Calculated properties

rigid-ion Morse (force field) predicts that Ti2GeO6 (P42/mnm) has a mean atomic volume of 10.1 A^3/atom.
r²SCAN gives MoW8Ir3Pt3Al9 (P1) a calculated electronic band gap of 0.00 eV.
HSE06 gives BaGe2As2 (P42mc, #105) a calculated maximum gap around the Fermi energy of 0.758 eV and a calculated E_LUMO − E_HOMO of 0.758 eV.
r2SCAN+D4 gives a neutral aluminum-site vacancy (V(Al)) in InGaAlP3 (Cc, #9) (supercell of 36 atoms) a total spin magnetic moment of the cell of 1 μB and a largest on-site spin moment of 0.387 μB.
r²SCAN gives a tellurium substitutional on sulfur (Te(S)) in a sheet of InBiS (substituted fraction x = 1/12) an IP of 5.05 eV.
PBEsol predicts that SrReO3 (C2/m) has a Debye temperature (elastic) of 322.6 K.
HSE06 gives an aluminum substitutional on indium (Al(In)) (site 6 of 6) in ZnIn6GeN8 (Pm, #6) (substituted fraction x = 1/12) a substitution energy E_sub of -2.87 eV.
r2SCAN+rVV10 gives the (10-10) surface of ZrNi3Zn2 (P-3m1) (3.6 Å film) a D(E) averaged from about 0.2 eV below to about 0.2 eV above EF of 0.404 states/eV per atom.
HSE06 predicts that Sr substituting for Ba in BaSnO3 (Imma) (1 in 6) (remark: doubtful) has a substitution energy E_sub of 0.10 eV.
PBEsol predicts that a nickel substitutional on niobium (Ni(Nb)) in Nb3S4 (P63/m, #176) (substituted fraction x = 1/12) has a substitution energy E_sub of 2.11 eV.
r2SCAN+D3(BJ)-ATM gives a (10-10) slab of YZn2Ga (P63/mmc, #194) (d_slab = 7.4 Å) a work function of 3.00 eV.
HISS gives MnAg2Au6Cu2 (C2/m, #12) a D(E) averaged from about 0.4 eV below to about 0.4 eV above EF of 0.220 states/eV per atom, a spin polarization P close to the Fermi level of -3.57 % and a largest on-site spin moment of 4.575 μB.
MACE-MPA-0 (machine-learned potential) gives V4CrTe4 (I4/m) a heat of formation of -0.26 eV per atom.
HSE12s+SOC gives the (100) surface of WMoCr (P4/nmm) (6.1 Å film) a calculated electronic band gap of 0.00 eV.
r²SCAN gives a (110) slab of Fr2ScInCl6 (Fm-3m, #225) (d_slab = 7.7 Å) an IP of 6.46 eV.
r2SCAN+rVV10 predicts that a neutral cobalt-on-silver antisite (Co(Ag)) in Co2AgAl2 (R3m, #160) (35-atom host supercell, chemical potentials taken from the elemental phases) (remark: doubtful: it includes the strain energy of another functional's geometry) has a formation energy E_f of 0.06 eV.
r²SCAN predicts that a (100) slab of EuRh2Ge2 (I4/mmm, #139) (d_slab = 8.2 Å) has a γ_surf of 1.51 J/m^2.
r2SCAN+rVV10 predicts that B4P3N (Imm2) has a mean atomic volume of 14.6 A^3/atom.
r²SCAN gives an arsenic substitutional on germanium (As(Ge)) in C11b MoGe2 (substituted fraction x = 1/18) a substitution energy E_sub of 0.17 eV.
PBEsol predicts that a neutral Ta-on-Ni antisite in TaNi (P4/mmm) (32-atom cell) has a D(E) averaged from about 0.4 eV below to about 0.4 eV above EF of 0.919 states/eV per atom.
HSE06 gives a neutral vanadium-site vacancy (v(V)) in Al2V2O7 (C2/c, #15) (44-atom host supercell, chemical potentials taken from the elemental phases) (remark: doubtful: it includes the strain energy of another functional's geometry) a formation energy E_f of 7.86 eV.
vdW-DF3-opt2 gives a neutral Sc-on-Ir antisite in Sc2IrCu (Fm-3m) (32-atom cell, from the pure elements) (remark: doubtful: it includes the strain energy of another functional's geometry) a formation energy E_f of 3.08 eV.
SevenNet-l3i5 (machine-learned potential) predicts that Rh3Cu3Ni2 (Amm2, #38) has a Voigt–Reuss–Hill shear modulus of 55.84 GPa, an isotropic Young's modulus in the Voigt–Reuss–Hill (VRH) scheme of 152.3 GPa, a maximum phonon frequency at Γ (simulation cell) of 250.7 cm^-1, a formation energy referenced to the Cmmm phases of Rh3Ni5 and Rh3Cu5 of -7.900 meV/atom, a Poisson's ratio νH in the Hill approximation of 0.364 and a vL (polycrystal) of 5.072 km/s.
PBEsol predicts that the (110) surface of MgTaNi2 (P4/mmm) (8.7 Å film) has a γ_surf of 1.80 J/m^2.
PBEsol gives Te substituting for Se in Pd3Tl2Se2 (R-3m) (1 in 8) a D(E) averaged from about 0.4 eV below to about 0.4 eV above EF of 0.493 states/eV per atom.
PBEsol gives the (100) surface of BaAg3Sb2 (C2/m) (7.9 Å film) a D(E) averaged from about 0.2 eV below to about 0.2 eV above EF of 0.225 states/eV per atom.
r²SCAN predicts that the (100) surface of TaWO4 (Pmn21) (6.9 Å film) has a γ_surf of 1.44 J/m^2.
r²SCAN gives GaSeS (P1) a lattice parameter a of 3.783 Å, a b-axis lattice constant of 5.990 Å and a lattice constant c of 7.018 Å.
r2SCAN+D3(BJ) gives a neutral N vacancy in HfZr2N (Cmc21) (32-atom cell, from the pure elements) (remark: doubtful: it includes the strain energy of another functional's geometry) a formation energy E_f of 4.32 eV.
PBEsol gives a (001) slab of NpSi (Cmcm, #63) (d_slab = 6.8 Å) a γ_surf of 1.74 J/m^2.
r²SCAN gives a (101) slab of CuGaAl (P4/nmm, #129) (d_slab = 9.9 Å) a γ_surf of 1.27 J/m^2.
PBEsol gives neutral interstitial strontium (Sr(i)) in SrAg2Te2 (P-3m1, #164) (45-atom host supercell, chemical potentials taken from the elemental phases) (remark: doubtful) a formation energy E_f of -0.03 eV.